Computed values

[r²SCAN+U] TiV2O6 [Pbcn, orthorhombic]: energy of formation = -2.72 eV per atom
[DFT (r2SCAN)] Ag3AsSe4 [Pmn2_1, orthorhombic]: energy of formation = -0.11 eV per atom
[r²SCAN+rVV10] CaNi3Zn2 [Cmmm, orthorhombic]: energy of formation = -0.24 eV per atom
[DFT (r2SCAN)] BiSc3Te2 [P63/mmc]: energy of formation = -1.19 eV per atom
[hybrid DFT (HSE06)] DyPSe4 [P-1, triclinic]: energy of formation = -0.98 eV per atom
[r²SCAN+rVV10] NaCl-type neodymium monoselenide: energy of formation = -2.13 eV per atom [experiment: formation enthalpy = -359.82 kJ/mol]
[r²SCAN+rVV10] Zr2ZnIn3 [Cmmm]: energy of formation = -0.41 eV per atom
[DFT (r2SCAN)] B2 YRh [Pm-3m, cubic]: energy of formation = -0.87 eV per atom [experiment: formation enthalpy = -152 kJ/mol (298 K, high temperature calorimetry)]
[DFT (r2SCAN)] Cu3In2 [P-3m1, trigonal]: energy of formation = 0.00 eV per atom
[DFT (r2SCAN)] Pr2Ni2In [P4/mbm, tetragonal]: energy of formation = -0.41 eV per atom
[vdW-DF-cx] Cu2WSe4 [I-42m]: energy of formation = -0.25 eV per atom
[r²SCAN+U] MgV2O4 [I4_1/a, tetragonal]: energy of formation = -2.70 eV per atom